Simulation summary

HSE06 predicts that low-density amorphous InGaZnO4 (mass density 4.75 g/cm³) containing an H_i defect (EF at CBM, ½H2 as reference state, 168-atom structure no. 8) (remark: a learned potential made the glass; not checked against measurements; includes a lasting rearrangement of the glass) has a minimum E_form over sites (q = -1, hydroxyl next to 2 trapped electrons) of -0.47 eV.